Calculations on hexagonal Hf6Sb2As (space group P-62m, no. 189) with PET-OMat-S (machine-learned potential) yield a cell volume per atom of 21.1 Å3/atom.